Simulation summary

| Compound | Space group | Case | Method | Remark | ⁹¹Zr Fermi contact term A_iso [MHz] |
|---|---|---|---|---|---|
| monoclinic zirconium oxide | - | nitrogen substitutional on oxygen paired with a lanthanum substitutional on zirconium (N_O–La_Zr), charge +3, spin 1/2, on the O site with 3 Zr at a mean 2.09 Å, about C1 symmetry, nucleus: Zr with 7 O at 2.04 to 2.44 Å, 3.41 Å from the atom with the most spin | r2SCAN on HSE06 geometries | the isotropic part is numerically unsure by about 3 MHz; the isotropic part lacks core polarization; in a test radical the isotropic part was over 25% off the all-electron value | -7.30 |
| HfZrO4 | Pc | W on Hf's site next to a vacancy of O, polar orthorhombic phase, Hf and Zr in alternate (001) planes, charge -1, spin 1/2, on the O site with 1 Hf and 2 Zr at a mean 2.11 Å, about C1 symmetry, nucleus: Zr with 6 O at 2.02 to 2.27 Å, 3.1 Å from the atom with the most spin | PBEsol on HSE06 geometries | hardly checked against measurements for such a metal; this charge is never the stable one; the ground state is unsure; the isotropic part is numerically unsure by about 3 MHz; the isotropic part lacks core polarization | -1.74 |